First-principles data

## amorphous SiO2 of low density, one CO2 molecule, at one cell's bottleneck, in a ring of 9 Si and 9 O atoms, centred 2.81 Å from the nearest atom of the undisturbed glass, closest contact O to O 2.72 Å, at the transition state
r2SCAN+rVV10 results
remark: the glass is a bond-switching model
Bader charge of the molecule: -0.02 e
longest bond length in the molecule: 1.170 Å
largest displacement of an atom of the glass: 0.11 Å
strain energy of the glass: 0.03 eV

## gas-phase dissociative ionization e⁻ + TeCl(NEtMe) → Te(NEtMe) + Cl⁺ + 2 e⁻
ωB97M-V//ωB97X-D3(BJ) results
remark: not checked against measurements
thermochemical threshold energy at 0 K: 15.73 eV

## 4H-silicon carbide, substitutional zinc impurity at the silicon site (Zn_{Si}), on the 2b site with 4 C neighbours at a mean 1.89 Å
r2SCAN results
remark: this charge state isn't settled
distance from the Zn atom to its nearest neighbour, C (charge 0): 1.98 Å
displacement of the Zn atom from the lattice site (charge 0): 0.05 Å

## aqueous oxidation of the Si-Si bond of SiH(GeH3)2-SiH3 (a cluster model of SiGe) by HO2⁻, 3 further explicit waters, etchant at 1 mol/L, multistep oxidation
r2SCAN-D4/SMD//B3LYP-D4 results
remark: this method missed its lab check; the change with temperature is unreliable
log10 of the Eyring rate per bond in s⁻¹ (80 °C, 1 mol/L of etchant): 5.8

## gas-phase reaction Al(CH3)ClI → Al(CH3)I + Cl
rev-vdW-DF2//PBE0-D3(BJ) results
remark: not checked against measurements
reaction enthalpy at 298 K: 470.2 kJ/mol

## phosphosilicate glass (PSG) with P:Si = 1:8 (Si32P4O74 model), one CO2 molecule, at one cell's bottleneck, centred 2.02 Å from the nearest atom of the undisturbed glass, closest contact C to O 2.46 Å
rev-vdW-DF2 on r2SCAN+rVV10 geometries results
remark: not checked against measurements; the glass is a bond-switching model; bonds of the glass change; what the saddle joins is unconfirmed; the barrier is only a lower bound for its path
barrier to permeation (highest point of the easiest path through the glass, relative to the free gas): 0.99 eV
barrier to diffusion (highest point of the easiest path through the glass, relative to the lowest site): 1.46 eV

## an extra In atom in organosilicate glass (SiCOH) with one methyl group to three Si, charge +1, Fermi level at mid-gap, mean over cells' lowest sites
r2SCAN results
remark: not checked against measurements; the glass is a bond-switching model
solution energy (against bulk In): 0.82 eV
solution energy (against a free In atom): -1.58 eV

## amorphous gallium-zinc oxide (1:2 Ga:Zn), Zn atom (bonded to 4 O; 2.15 Å from the defect) at an O vacancy (charge +2; the missing O was bonded to 2 Ga and 2 Zn; nearest metals Zn at 1.6 Å, Zn at 2.1 Å, Ga at 2.4 Å, Ga at 2.9 Å and Zn at 3.1 Å)
LAK on r2SCAN geometries results
remark: such values missed their lab check; a learned potential made the glass; includes a lasting rearrangement of the glass
quadrupole coupling C_Q of ⁶⁷Zn: 39.4 MHz

## In2O3 (amorphous), In atom (bonded to 6 O at 2.10 to 2.32 Å), defect-free, quenched sample 4
LAK on r2SCAN geometries results
remark: such values missed their lab check, which had only other elements; a learned potential made the glass
quadrupole coupling C_Q of ¹¹⁵In: 183 MHz

## 2×1-reconstructed Si(001) with all other surface sites terminated by Cl, reaction H2O(g) → OH* + H* (dissociative adsorption) at the two atoms of one dimer (bare Si and bare Si), 2.36 nm² cell
HSE06-D3(BJ)//r2SCAN+rVV10 with a CCSD(T) cluster correction results
remark: not checked against measurements
adsorption energy before reaction (negative if bound): -1.11 eV
reaction energy (from the separated reactants to the product): -2.85 eV

## reaction Ir(EtCp)(cod)* → Ir(cyclo[CCH2CH2CHCHCH2CH2CH])(EtCp)* + H* on Ir(111) precovered with 5.6 NH per nm², 1.61 nm² cell, cod: 1,5-cyclooctadiene
rev-vdW-DF2 results
remark: this method missed its lab check on clean surfaces' barriers; the layer has a lower arrangement that the search missed; the layer rearranges into a higher form than its reference, and a lower one may exist; the search may have missed a lower arrangement of the layer; any barrier to entering the layer is left out
energy of the transition state relative to the gas-phase reactant: 0.21 eV

## adsorbate-free Si0.75Ge0.25(001)-(2×1) with its in-plane lattice constrained to that of Si (−1.0%), reaction Si2H6(g) → Si2H5* + H* (dissociative adsorption; Si2H5 goes to the Ge atom and H to the Si atom) at the two atoms of one dimer (bare Si and bare Ge), 2.36 nm² cell
r2SCAN+rVV10 results
remark: not checked against measurements; one random arrangement of the alloy
adsorption energy before reaction (negative if bound): -0.64 eV
reaction energy (from the separated reactants to the product): -2.17 eV

## the gas-phase dissociation GaMe(OMe)2 → GaMe(OMe) + OCH3
B2GP-PLYP-D3(BJ)//ωB97X-D3(BJ) results
remark: not checked against measurements
bond dissociation energy at 0 K: 3.90 eV

## defect complex of Sn_Zn and H near the interface of amorphous Al2O3 on amorphous InGaZn4O7, 0.3 Å into the amorphous InGaZn4O7 from interface 1
HSE06 results
remark: one site in one model; the glass itself may hold the carrier; its depth differs with its charge; this method missed its lab check
transition level above valence band of amorphous InGaZn4O7 (+3/+1): 1.96 eV

## polar Pca2₁ phase of Hf0.5Zr0.5O2 with 6.25 cat.% Al and compensating vacancies on 1.56% of O sites, (001) film at +1% biaxial strain, one quasi-random Hf15Zr15Al2O63 cell
PBEsol results
remark: not checked against measurements
mean static permittivity (at fixed strain): 27.1
static permittivity normal to the film (at fixed strain): 30.3
mean optical permittivity: 5.20
static permittivity along the long axis a (at fixed strain): 21.8
static permittivity along b (at fixed strain): 29.3
static permittivity along the polar axis c (at fixed strain): 30.3

## N adsorbed on clean Al(111), coverage 1.2 nm⁻², reaction NH3(g) → N(surface) + 3/2 H2(g), 0.83 nm² cell
RPBE//r2SCAN+rVV10 results
remark: r2SCAN+rVV10 missed its lab check; a rebuilt layer, which a real surface needn't reach
mean reaction energy (from zero up to this coverage): 0.23 eV

## the reaction BHN(C(CH3)(NCH(CH3)2))(CH(CH3)2)* → BN(C(CH3)(NCH(CH3)2))(CH(CH3)2)* + H* on Cu(111)
rev-vdW-DF2 results
remark: this method missed its lab check
activation barrier from the adsorbed reactant: 0.33 eV

## the aqueous cleavage of the Si-Si bond of Si(OH)F-Si on an edge of a ten-atom cage cut from silicon and capped with H, as on a (100) face (a cluster model of silicon) by HF2⁻, 3 further explicit waters, etchant at 1 mol/L, associative path
PBE0-D3(BJ)/SMD//B3LYP-D4 results
remark: this method missed its lab check
Gibbs energy of the reactant complex relative to the separated reactants (25 °C): 12.8 kJ/mol
Gibbs energy of the first transition state relative to the separated reactants (Si-F forms, 25 °C): 38.3 kJ/mol
Gibbs energy of the first intermediate relative to the separated reactants (adduct, 25 °C): 16.2 kJ/mol
Gibbs energy of the second transition state relative to the separated reactants (Si-Si breaks, 25 °C): 37.8 kJ/mol
Gibbs energy of the second intermediate relative to the separated reactants (with the bond broken and a new group on the center, 25 °C): 27.0 kJ/mol
Gibbs energy of the third transition state relative to the separated reactants (H transfer, 25 °C): 30.9 kJ/mol

## CsCl-type OsAl with a smooth, uncontaminated (110) surface, primitive surface cell
PBEsol + Boltzmann transport results
remark: the same calculation in r2SCAN missed its lab check on pure metals; the bare face reconstructs in a wider cell
diffuseness 1 - p of electron scattering (share of drift momentum lost, 0 if specular): 0.519
added resistivity times thickness per surface of a thick film (averaged over current directions): 5.63 μΩ cm nm
added resistivity times thickness per surface of a thick film (current along [001]): 0.57 μΩ cm nm
added resistivity times thickness per surface of a thick film (current along [1-10]): 10.72 μΩ cm nm
diffuseness 1 - p of electron scattering (share of drift momentum lost, 0 if specular) (before relaxation): 0.503
added resistivity times thickness per surface of a thick film (if it were fully diffuse): 10.85 μΩ cm nm

## indium gallium zinc oxide (space group R3m), substitutional hafnium impurity at the gallium site (Hf_{Ga}), ordered model, charge +1, no free-carrier scattering, averaged over directions
r2SCAN + T-matrix and Boltzmann transport results
remark: this method missed its lab check on dopants that give free carriers; the defect's scattering is probably a little low; the real, disordered material conducts heat much less well
threshold defect concentration (lowering the lattice thermal conductivity at 300 K by 10%): 5.8e+19 cm⁻³

## tetragonal (P42/nmc) phase of ZrO2 doped with Fe on 12.5% of cation sites, with 3.12% of the O sites vacant for charge compensation, stress-free, one quasi-random Zr28Fe4O62 cell
r2SCAN results
remark: not checked against measurements; the tetragonal cell is distorted, and is tetragonal only on average
shortest edge of the pseudocubic cell: 5.080 Å
middle edge of the pseudocubic cell: 5.117 Å
longest edge of the pseudocubic cell: 5.166 Å

## surface reaction SiH(CH3)3_ads → SiH(CH3)2_ads + CH3_ads over Mo(110)
rev-vdW-DF2 results
remark: this method missed its lab check; it probably has a faster way to split
activation barrier from the adsorbed reactant: 0.67 eV
energy of the transition state relative to the gas-phase reactant: 0.25 eV

## O-site Cl in amorphous In-Ga mixed oxide ([In]:[Ga] = 2:1), charge +1, as a chloride ion, with Cl bonded to Ga at 2.30 Å, Ga at 2.63 Å, In at 2.64 Å, In at 2.78 Å
r2SCAN results
remark: a learned potential made the glass
highest harmonic wavenumber of the defect's atoms, with the host held: 264 cm-1
Bader charge of that Cl: -0.63 e

## isolated neutral Nb–Pd atom pair, lowest electronic state found, head-on collision, by centre-of-mass energy
scalar-relativistic CCSD(T) results
remark: not checked against measurements
distance of closest approach (at 1 eV): 1.776 Å
distance of closest approach (at 3 eV): 1.702 Å
distance of closest approach (at 10 eV): 1.557 Å
distance of closest approach (at 30 eV): 1.370 Å
distance of closest approach (at 300 eV): 0.912 Å
distance of closest approach (at 3000 eV): 0.4845 Å